First-principles data

formula; system; functional; remark; mean H–Sc distance (defect H to 2 Sc neighbours) [Å]
bixbyite Sc2O3; O vacancy paired with the H interstitial, charge 0, C1 symmetry; RPBE at r2SCAN's lattice; the H fills the vacancy; 2.108